{"formula": "an isolated pair of neutral Ga and W atoms", "case": "lowest electronic state found, spin-unrestricted", "xc": "scalar-relativistic LDA", "remark": "unlike r2SCAN's", "net number of unpaired spins (1.1 Å apart)": 1, "net number of unpaired spins (1.8 Å apart)": 3}
{"formula": "free pair of neutral rhodium and lutetium atoms", "case": "lowest electronic state found, unrestricted calculation", "xc": "scalar-relativistic Hartree-Fock", "remark": "unlike r2SCAN's", "net number of unpaired spins (0.8 Å apart)": 0.00}
{"formula": "free pair of neutral rubidium and gold atoms", "case": "lowest electronic state found, unrestricted calculation", "xc": "scalar-relativistic Hartree-Fock", "remark": "unlike r2SCAN's", "net number of unpaired spins (0.45 Å apart)": 2}
{"formula": "free pair of neutral cadmium and hafnium atoms", "case": "lowest electronic state found, unrestricted calculation", "xc": "scalar-relativistic ωB97M-V", "remark": "unlike r2SCAN's", "net number of unpaired spins (2 Å apart)": 2}
{"formula": "free pair of neutral helium and fluorine atoms", "case": "lowest electronic state found, unrestricted calculation", "xc": "scalar-relativistic r2SCAN", "net number of unpaired spins (0.6 Å apart)": 1, "net number of unpaired spins (0.7 Å apart)": 1, "net number of unpaired spins (0.8 Å apart)": 1, "net number of unpaired spins (0.9 Å apart)": 1, "net number of unpaired spins (1 Å apart)": 1, "net number of unpaired spins (1.1 Å apart)": 1}
{"formula": "an isolated pair of neutral As and Ru atoms", "case": "lowest electronic state found, spin-unrestricted", "xc": "scalar-relativistic Hartree-Fock", "remark": "unlike r2SCAN's", "net number of unpaired spins (0.3 Å apart)": 3, "net number of unpaired spins (0.6 Å apart)": 3, "net number of unpaired spins (0.7 Å apart)": 3, "net number of unpaired spins (1.1 Å apart)": 3, "net number of unpaired spins (1.5 Å apart)": 3, "net number of unpaired spins (1.6 Å apart)": 3}
{"formula": "an isolated pair of neutral Cr and Ta atoms", "case": "lowest electronic state found, spin-unrestricted", "xc": "scalar-relativistic LDA", "remark": "unlike r2SCAN's", "net number of unpaired spins (0.4 Å apart)": 1}
{"formula": "an isolated pair of neutral Kr and Re atoms", "case": "lowest electronic state found, spin-unrestricted", "xc": "scalar-relativistic r2SCAN", "net number of unpaired spins (0.35 Å apart)": 1, "net number of unpaired spins (0.4 Å apart)": 1, "net number of unpaired spins (0.45 Å apart)": 1, "net number of unpaired spins (0.5 Å apart)": 1, "net number of unpaired spins (0.6 Å apart)": 1, "net number of unpaired spins (0.7 Å apart)": 1}
{"formula": "homonuclear pair of neutral yttrium atoms in isolation", "case": "lowest electronic state found, unrestricted calculation", "xc": "scalar-relativistic LDA", "remark": "unlike r2SCAN's", "net number of unpaired spins (1.8 Å apart)": 0.00, "net number of unpaired spins (2.4 Å apart)": 0.00}
{"formula": "free pair of neutral magnesium and antimony atoms", "case": "lowest electronic state found, unrestricted calculation", "xc": "scalar-relativistic MP2", "remark": "less sure, as one determinant describes the pair poorly; unlike r2SCAN's", "net number of unpaired spins (2.4 Å apart)": 3}
{"formula": "free pair of neutral zirconium and tin atoms", "case": "lowest electronic state found, unrestricted calculation", "xc": "scalar-relativistic r2SCAN", "net number of unpaired spins (2.4 Å apart)": 4}
{"formula": "free pair of neutral aluminum and cadmium atoms", "case": "lowest electronic state found, unrestricted calculation", "xc": "scalar-relativistic r2SCAN", "net number of unpaired spins (1.8 Å apart)": 1, "net number of unpaired spins (2 Å apart)": 1, "net number of unpaired spins (2.2 Å apart)": 1, "net number of unpaired spins (2.4 Å apart)": 1, "net number of unpaired spins (2.6 Å apart)": 1}
{"formula": "free pair of neutral krypton and iodine atoms", "case": "lowest electronic state found, unrestricted calculation", "xc": "scalar-relativistic CCSD(T)", "remark": "unlike r2SCAN's", "net number of unpaired spins (0.5 Å apart)": 3}
{"formula": "free pair of neutral boron and strontium atoms", "case": "lowest electronic state found, unrestricted calculation", "xc": "scalar-relativistic MP2", "remark": "unlike r2SCAN's", "net number of unpaired spins (1.8 Å apart)": 1}
{"formula": "free pair of neutral arsenic and barium atoms", "case": "lowest electronic state found, unrestricted calculation", "xc": "scalar-relativistic r2SCAN", "net number of unpaired spins (1.3 Å apart)": 1, "net number of unpaired spins (1.4 Å apart)": 1, "net number of unpaired spins (1.5 Å apart)": 1, "net number of unpaired spins (1.6 Å apart)": 1, "net number of unpaired spins (1.8 Å apart)": 1, "net number of unpaired spins (2 Å apart)": 1}
{"formula": "free pair of neutral aluminum and copper atoms", "case": "lowest electronic state found, unrestricted calculation", "xc": "scalar-relativistic Hartree-Fock", "remark": "unlike r2SCAN's", "net number of unpaired spins (0.8 Å apart)": 4, "net number of unpaired spins (1.5 Å apart)": 2, "net number of unpaired spins (1.6 Å apart)": 2, "net number of unpaired spins (1.8 Å apart)": 2, "net number of unpaired spins (2 Å apart)": 2}
{"formula": "an isolated pair of neutral O and W atoms", "case": "lowest electronic state found, spin-unrestricted", "xc": "scalar-relativistic MP2", "remark": "unlike r2SCAN's", "net number of unpaired spins (0.8 Å apart)": 0.00, "net number of unpaired spins (1 Å apart)": 2, "net number of unpaired spins (1.1 Å apart)": 2, "net number of unpaired spins (1.2 Å apart)": 2, "net number of unpaired spins (1.3 Å apart)": 2, "net number of unpaired spins (1.4 Å apart)": 2}
{"formula": "homonuclear pair of neutral rubidium atoms in isolation", "case": "lowest electronic state found, unrestricted calculation", "xc": "scalar-relativistic r2SCAN", "net number of unpaired spins (0.7 Å apart)": 0.00, "net number of unpaired spins (0.8 Å apart)": 0.00, "net number of unpaired spins (0.9 Å apart)": 0.00, "net number of unpaired spins (1 Å apart)": 2, "net number of unpaired spins (1.1 Å apart)": 2, "net number of unpaired spins (1.2 Å apart)": 4}
{"formula": "free pair of neutral molybdenum and gold atoms", "case": "lowest electronic state found, unrestricted calculation", "xc": "scalar-relativistic r2SCAN", "net number of unpaired spins (1.4 Å apart)": 3, "net number of unpaired spins (1.5 Å apart)": 5, "net number of unpaired spins (1.6 Å apart)": 5, "net number of unpaired spins (1.8 Å apart)": 5, "net number of unpaired spins (2 Å apart)": 5, "net number of unpaired spins (2.2 Å apart)": 5}
{"formula": "free pair of neutral rubidium and ruthenium atoms", "case": "lowest electronic state found, unrestricted calculation", "xc": "scalar-relativistic r2SCAN", "net number of unpaired spins (0.8 Å apart)": 1, "net number of unpaired spins (0.9 Å apart)": 1, "net number of unpaired spins (1 Å apart)": 1, "net number of unpaired spins (1.1 Å apart)": 1, "net number of unpaired spins (1.2 Å apart)": 1, "net number of unpaired spins (1.3 Å apart)": 1}
{"formula": "free pair of neutral oxygen and gallium atoms", "case": "lowest electronic state found, unrestricted calculation", "xc": "scalar-relativistic r2SCAN", "net number of unpaired spins (0.4 Å apart)": 1, "net number of unpaired spins (0.45 Å apart)": 1, "net number of unpaired spins (0.5 Å apart)": 1, "net number of unpaired spins (0.6 Å apart)": 1, "net number of unpaired spins (0.7 Å apart)": 1, "net number of unpaired spins (0.8 Å apart)": 1}
{"formula": "homonuclear pair of neutral copper atoms in isolation", "case": "lowest electronic state found, unrestricted calculation", "xc": "scalar-relativistic r2SCAN", "remark": "spin-contaminated, so the true ground state's may differ", "net number of unpaired spins (1.1 Å apart)": 0.00, "net number of unpaired spins (1.2 Å apart)": 0.00}
{"formula": "an isolated pair of neutral Li and Kr atoms", "case": "lowest electronic state found, spin-unrestricted", "xc": "scalar-relativistic r2SCAN", "net number of unpaired spins (0.1 Å apart)": 1, "net number of unpaired spins (0.125 Å apart)": 1, "net number of unpaired spins (0.15 Å apart)": 1, "net number of unpaired spins (0.2 Å apart)": 1, "net number of unpaired spins (0.25 Å apart)": 1, "net number of unpaired spins (0.3 Å apart)": 1}
{"formula": "free pair of neutral fluorine and neon atoms", "case": "lowest electronic state found, unrestricted calculation", "xc": "scalar-relativistic r2SCAN", "net number of unpaired spins (2.2 Å apart)": 1, "net number of unpaired spins (2.4 Å apart)": 1}
{"formula": "an isolated pair of neutral P and Bi atoms", "case": "lowest electronic state found, spin-unrestricted", "xc": "scalar-relativistic r2SCAN", "net number of unpaired spins (1.4 Å apart)": 0.00, "net number of unpaired spins (1.5 Å apart)": 0.00, "net number of unpaired spins (1.6 Å apart)": 0.00, "net number of unpaired spins (1.8 Å apart)": 0.00, "net number of unpaired spins (2 Å apart)": 0.00, "net number of unpaired spins (2.2 Å apart)": 0.00}
{"formula": "an isolated pair of neutral Cu and Ta atoms", "case": "lowest electronic state found, spin-unrestricted", "xc": "scalar-relativistic r2SCAN", "net number of unpaired spins (0.35 Å apart)": 2, "net number of unpaired spins (0.4 Å apart)": 2, "net number of unpaired spins (0.45 Å apart)": 2, "net number of unpaired spins (0.5 Å apart)": 2, "net number of unpaired spins (0.6 Å apart)": 4, "net number of unpaired spins (0.7 Å apart)": 4}
{"formula": "free pair of neutral hydrogen and mercury atoms", "case": "lowest electronic state found, unrestricted calculation", "xc": "scalar-relativistic r2SCAN", "net number of unpaired spins (0.7 Å apart)": 1, "net number of unpaired spins (0.8 Å apart)": 1, "net number of unpaired spins (0.9 Å apart)": 1, "net number of unpaired spins (1 Å apart)": 1, "net number of unpaired spins (1.1 Å apart)": 1, "net number of unpaired spins (1.2 Å apart)": 1}
{"formula": "free pair of neutral nitrogen and niobium atoms", "case": "lowest electronic state found, unrestricted calculation", "xc": "scalar-relativistic CCSD(T)", "remark": "less sure, as one determinant describes the pair poorly; unlike r2SCAN's", "net number of unpaired spins (0.8 Å apart)": 2}
{"formula": "free pair of neutral rhodium and palladium atoms", "case": "lowest electronic state found, unrestricted calculation", "xc": "scalar-relativistic ωB97M-V", "remark": "unlike r2SCAN's", "net number of unpaired spins (0.7 Å apart)": 3, "net number of unpaired spins (0.8 Å apart)": 3, "net number of unpaired spins (1.6 Å apart)": 1}
{"formula": "an isolated pair of neutral Ne and Mg atoms", "case": "lowest electronic state found, spin-unrestricted", "xc": "scalar-relativistic r2SCAN", "net number of unpaired spins (2.6 Å apart)": 0.00, "net number of unpaired spins (2.8 Å apart)": 0.00, "net number of unpaired spins (3 Å apart)": 0.00, "net number of unpaired spins (3.25 Å apart)": 0.00}
{"formula": "free pair of neutral phosphorus and germanium atoms", "case": "lowest electronic state found, unrestricted calculation", "xc": "scalar-relativistic r2SCAN", "net number of unpaired spins (0.5 Å apart)": 1, "net number of unpaired spins (0.6 Å apart)": 1, "net number of unpaired spins (0.7 Å apart)": 1, "net number of unpaired spins (0.8 Å apart)": 1, "net number of unpaired spins (0.9 Å apart)": 1, "net number of unpaired spins (1 Å apart)": 1}
{"formula": "free pair of neutral chlorine and zinc atoms", "case": "lowest electronic state found, unrestricted calculation", "xc": "scalar-relativistic r2SCAN", "net number of unpaired spins (1.8 Å apart)": 1, "net number of unpaired spins (2 Å apart)": 1}